When Bi2Ti3 in #166 is calculated with r2SCAN meta-GGA, the ρλ product along the least favorable axis is 62.3 ×10⁻¹⁶ Ω m².
We ran r2SCAN meta-GGA on GeNb2SiY2 in #99 and found that its D(EF) is 0.33 per eV per atom.